Formula, System, Method, Remark, Isotropic ¹⁴N hfcc [MHz], Nitrogen-14 anisotropic hyperfine parameter (A∥ − a)/2 [MHz]
aluminium nitride, "Li-on-Al substitution paired with a H interstitial defect, charge 0, spin 1/2, about Cs symmetry, nucleus: N with 3 Al at 1.82 to 1.85 Å and 1 Li at 1.89 Å, 3.41 Å from the atom with the most spin, mean of 2 alike", r2SCAN on HSE06 geometries, in a test radical the isotropic part was over 25% off the all-electron value, 2.74, 2.25